transition-state theory with Eckart tunneling on PW6B95-D3(BJ)//ωB97X-D3(BJ) gives the bimolecular gas-phase exchange RuH2(O)F2 + SiH4 → RuH3(O)F + SiH3F (remark: not checked against measurements; a species has a lower, rearranged form) a log₁₀[k∞(100 °C)/(cm³ molec⁻¹ s⁻¹)] of -16.9, a log₁₀[k∞(200 °C)/(cm³ molec⁻¹ s⁻¹)] of -16.2, a log₁₀[k∞(300 °C)/(cm³ molec⁻¹ s⁻¹)] of -15.7 and a log₁₀[k∞(400 °C)/(cm³ molec⁻¹ s⁻¹)] of -15.3.
transition-state theory with Eckart tunneling on PBE0-D3(BJ)//ωB97X-D3(BJ) predicts that the gas-phase proton-transfer reaction SiCl3OH + H2O → SiCl2(OH)2 + HCl (remark: the same calculation in ωB97M-V missed its lab check on rates; part of the path wasn't followed, so the barrier may be higher) has a log₁₀[k∞(100 °C)/(cm³ molec⁻¹ s⁻¹)] of -23.5, a log₁₀[k∞(200 °C)/(cm³ molec⁻¹ s⁻¹)] of -21.5, a log₁₀[k∞(300 °C)/(cm³ molec⁻¹ s⁻¹)] of -20.2 and a log₁₀[k∞(400 °C)/(cm³ molec⁻¹ s⁻¹)] of -19.3.
transition-state theory with Eckart tunneling on PW6B95-D3(BJ)//ωB97X-D3(BJ) predicts that the gas-phase silylation TaH3Cp2 + SiH4 → TaH3(SiH3)Cp + CpH (remark: not checked against measurements) has a log₁₀[k∞(100 °C)/(cm³ molec⁻¹ s⁻¹)] of -43.8, a log₁₀[k∞(200 °C)/(cm³ molec⁻¹ s⁻¹)] of -35.9, a log₁₀[k∞(300 °C)/(cm³ molec⁻¹ s⁻¹)] of -31.4 and a log₁₀[k∞(400 °C)/(cm³ molec⁻¹ s⁻¹)] of -28.6.
transition-state theory with Eckart tunneling on PBE0-D3(BJ)//ωB97X-D3(BJ) predicts that the gas-phase proton-transfer reaction HfH2(CH3O)2 + H2 → HfH3(CH3O) + CH3OH (remark: the same calculation in ωB97M-V missed its lab check on rates; in ωB97M-V at 300 °C it's limited by the products' separation, so only an upper bound) has a log₁₀[k∞(100 °C)/(cm³ molec⁻¹ s⁻¹)] of -35.1, a log₁₀[k∞(200 °C)/(cm³ molec⁻¹ s⁻¹)] of -29.3, a log₁₀[k∞(300 °C)/(cm³ molec⁻¹ s⁻¹)] of -25.6 and a log₁₀[k∞(400 °C)/(cm³ molec⁻¹ s⁻¹)] of -23.1.